Compound  System  Functional  Result
zincite (ZnO)  N–N complex ($\mathrm{N_{O}}$–$\mathrm{N_{O}}$), charge -1, spin 1/2, about Cs symmetry, nucleus: N with 4 Zn at 1.93 to 1.96 Å, part of the defect and with the most spin, mean of 2 alike  HSE06  principal ¹⁴N hyperfine value (smallest in size) -0.14 MHz; principal ¹⁴N hyperfine value (middle in size) -0.23 MHz; principal ¹⁴N hyperfine value (largest in size) 58.2 MHz; core-polarization part of the isotropic ¹⁴N hyperfine coupling -20.3 MHz
(2×2)-O/Ru(0001) (0.25 ML, hcp hollow)  surface Ru atom (bonded to 9 Ru, and to O of the adsorbate; 1.2 Å below the adsorbate-free surface's top heavy atom) beside intact adsorbed H2O, coverage 0.99 per nm²  r²SCAN on r²SCAN+rVV10 geometries  Bader charge of Ru (ground state) 0.14 e; Bader charge of Ru (with the core hole, counting its charge) -0.16 e